Task: estimate the hybrid DFT (HSE06) result for La_{Zr}–V_{O} in ordered Hf0.5Zr0.5O2 (space group #7) (polar orthorhombic phase, Hf and Zr in alternate (001) planes, charge 0, spin 1/2, on the O site with 1 Hf and 2 Zr at a mean 2.11 Å, about C1 symmetry, nucleus: Zr with 6 O at 2.02 to 2.24 Å, 3.58 Å from the atom with the most spin).
Answer: f-projected spin magnetization within the atom's PAW sphere 0.001 electrons